Calculated properties

* free-standing TiO2(110) thin film (rutile, P42/mnm, 4 cation layers), 2×1 surface supercell (38 Å²), each surface carrying 2 substitutional NH on O sites: LDA on r²SCAN+rVV10 geometries (remark: not checked against measurements; these methods wrongly put other TiO2 phases below rutile) energy relative to the bulk rutile (P42/mnm) phase and free NH3 and H2O at 0 K 462.7 meV per cation